Calculated properties

At the PBEsol ΔSCF on r²SCAN+rVV10 geometries level, an F atom (bonded to C; one of 2 alike) of intact adsorbed CHF3 on fluorine-terminated m-HfO2(001) with a bridging F density of 7.6 nm⁻² (surface coverage 0.95 nm⁻²) (remark: not checked against measurements; one of several forms of this termination; the surface is metastable, as it has a lower form) shows a chemical shift ΔE_b of the fluorine 1s binding energy relative to fluorine bonded to carbon in CHF3 vapour of -0.33 eV.